Computed values

[HSE06] monoclinic Ga2O3, complex formed by S on the O site and an interstitial H atom, oxygen site having 3 gallium neighbours, mean distance 1.91 Å, excess of spin-up over spin-down worth 0 μB at charge +3 and 1 μB at charge +2 (remark: a lower electronic state was found; one charge is never the lowest (negative U); the pair isn't bound at some charges; one vibration describes it poorly; from an extrapolated curve; such values missed their lab check): dimensionless Huang–Rhys coupling constant S for the defect relaxing in charge state +2 from its charge +3 geometry = 66
[DD-r2SCAN] beta-Si3N4 (P6_3/m, hexagonal), complex formed by O on the N site and an interstitial H atom, on N bonded to 3 Si at 1.74 Å on average, magnetization 1 μB per cell at charge -1 and 0 μB per cell at charge -2, not the lowest-energy form at charge -1 (remark: one charge is never the lowest (negative U); it has rearranged away from the named sites; the pair isn't bound at some charges; one vibration describes it poorly; such values missed their lab check): dimensionless Huang–Rhys coupling constant S for the defect relaxing in charge state -1 from its charge -2 geometry = 35, effective vibrational energy ħΩ of the charge -1 state along the -1/-2 configuration coordinate = 53 meV, dimensionless Huang–Rhys coupling constant S for the defect relaxing in charge state -2 from its charge -1 geometry = 45, effective vibrational energy ħΩ of the charge -2 state along the -1/-2 configuration coordinate = 43 meV, emission FWHM at 0 K for hole capture in charge state -2 = 0.52 eV
[HSE06] m-HfO2, complex formed by a Hf vacancy and an interstitial H atom, net magnetization 1 μB (q = -2), 0 μB (q = -3) (remark: one charge is never the lowest (negative U); one vibration describes it poorly; such values missed their lab check): dimensionless Huang–Rhys coupling constant S for the defect relaxing in charge state -2 from its charge -3 geometry = 31, effective vibrational energy ħΩ of the charge -2 state along the -2/-3 configuration coordinate = 33 meV, dimensionless Huang–Rhys coupling constant S for the defect relaxing in charge state -3 from its charge -2 geometry = 44, effective vibrational energy ħΩ of the charge -3 state along the -2/-3 configuration coordinate = 35 meV, full width at half maximum of the emission band at 0 K for electron capture at charge -2 = 0.57 eV
[r2SCAN] monoclinic InGaZnO4 (P2/m, monoclinic), complex formed by Al on the Ga site and an O self-interstitial, no cation disorder, net spin moment per supercell 0 μB in charge state +2 and 1 μB in charge state +1 (remark: one charge would lose its carrier to a band; one vibration describes it poorly; from an extrapolated curve; such values missed their lab check): dimensionless Huang–Rhys coupling constant S for the defect relaxing in charge state +2 from its charge +1 geometry = 18, dimensionless Huang–Rhys coupling constant S for the defect relaxing in charge state +1 from its charge +2 geometry = 120
[HSE06] zinc-blende GaAs, F on the As site, net magnetization 1 μB (q = +1), 0 μB (q = 0) (remark: one charge is never the lowest (negative U); it has rearranged away from the named sites; one vibration describes it poorly; from an extrapolated curve; such values missed their lab check): dimensionless Huang–Rhys coupling constant S for the defect relaxing in charge state +1 from its charge 0 geometry = 76
[DD-r2SCAN] cubic C (Fd-3m, cubic), complex formed by Sn at a substitutional site and an interstitial H atom, net magnetization 0 μB (q = +1), 1 μB (q = 0) (remark: the pair isn't bound at some charges; one vibration describes it poorly; such values missed their lab check): dimensionless Huang–Rhys coupling constant S for the defect relaxing in charge state +1 from its charge 0 geometry = 13, effective vibrational energy ħΩ of the charge +1 state along the +1/0 configuration coordinate = 131 meV, dimensionless Huang–Rhys coupling constant S for the defect relaxing in charge state 0 from its charge +1 geometry = 7.7, effective vibrational energy ħΩ of the charge 0 state along the +1/0 configuration coordinate = 109 meV, emission FWHM at 0 K for hole capture in charge state 0 = 0.24 eV
[HSE06] wurtzite ZnO, Te on the O site, net magnetization 0 μB (q = +2), 1 μB (q = +1) (remark: a lower electronic state was found; one vibration describes it poorly; from an extrapolated curve; such values missed their lab check): dimensionless Huang–Rhys coupling constant S for the defect relaxing in charge state +1 from its charge +2 geometry = 62